Simulation summary

- intermetallic LaAu4Ag [F-43m]: DFT (r2SCAN) calculated band-gap energy 0.0 eV
- C16H24B2P2 [P-1], at 0.5 GPa: HISS calculated smallest direct gap 5.369 eV
- CdBe2S2Se [R3m]: DFT (PBEsol) E_f -0.7 eV atom⁻¹
- Li4SiGeS6 [P1]: DFT (r2SCAN) volumetric mass density 2.243 g/cm3, nearest-neighbor distance averaged over all atoms 2.221 angstrom, lattice parameter a 6.312 angstrom, b 6.526 angstrom, lattice parameter c 6.775 angstrom, ⟨d⟩ from the Li site to its 4 NNs 2.443 angstrom
- FePO4 [I41/a], under 6 GPa: PBEsol+DMFT max. long-lived d moment (PM state) 4.762 μ_B, largest instantaneous d-shell moment m_inst 4.784 μ_B
- ScPt5As [P4/mmm]: MACE-MPA-0 (machine-learned potential) (remark: without LO-TO splitting) highest Γ-point phonon frequency 243 cm⁻¹
- ordered W0.5Mo0.5S2 [P-6m2]: HSE06+D3(BJ) (remark: doubtful: it includes the strain energy of another functional's geometry) E_f -1.0 eV atom⁻¹
- NaTbO2 (sodium terbium oxide) [R-3m]: rMS-RPBEl magnetic moment 1.5 μB/atom